Computed values

compound & space group & theory & share of the positive part of the expansion at 300 K that modes with a negative Grüneisen parameter cancel, by r2SCAN [%] \\
\hline
K$_{2}$Pb(OH)$_{6}$ & R$\bar{3}$ & r2SCAN+rVV10 & 0.00 \\